Computed values

Q: What does GGA-PBEsol give for a single Ru adatom on one layer of pseudomorphic Nb on Mo(110) (remark: not checked against measurements; the added element's arrangement is assumed)?
A: The hopping diffusion barrier in the easiest direction is 0.603 eV.

Task: estimate the r2SCAN+rVV10 result for a single Mo adatom on the W(110) surface alloy with 25 at.% Al in the outermost layer (remark: not checked against measurements; the added element's arrangement is assumed).
Answer: hopping diffusion barrier in the easiest direction 1.507 eV

Q: What does r2SCAN+rVV10 give for a single Ru adatom on a 2-ML pseudomorphic Au film on Ru(0001) (remark: not checked against measurements; the adatom is metastable, as it's lower once it enters or rearranges the surface; the added element's arrangement is assumed)?
A: The hopping diffusion barrier in the easiest direction is 0.297 eV.

Task: estimate the HSE06//r2SCAN+rVV10 result for an isolated W adatom on Cl-covered Si(111) (Cl bound 1:1 to the top-layer Si atoms) (remark: the same calculation in r2SCAN+rVV10 missed its lab check on barriers; assumes that the spin changes freely along the path).
Answer: hopping diffusion barrier in the easiest direction 1.951 eV

Task: estimate the rev-vdW-DF2 result for a single Al adatom on clean NiAl(110) (remark: the same calculation in r2SCAN+rVV10 missed its lab check on barriers).
Answer: hopping diffusion barrier in the easiest direction 0.249 eV and hopping diffusion barrier in the second easiest direction 0.566 eV

Task: estimate the r2SCAN+rVV10 result for a single Ru adatom on Cu(111) under 1.5% of biaxial compression (remark: not checked against measurements).
Answer: hopping diffusion barrier in the easiest direction 0.015 eV

Task: estimate the r2SCAN+rVV10 result for a single Al adatom on TiN(111), with a full layer of NH in the places of the next N (remark: this method missed its lab check on barriers; an idealized termination).
Answer: hopping diffusion barrier in the easiest direction 0.732 eV

Q: What does rev-vdW-DF2 give for an individual Ge adatom on monolayer graphene (remark: the same calculation in r2SCAN+rVV10 missed its lab check on barriers)?
A: The hopping diffusion barrier in the easiest direction is 0.008 eV.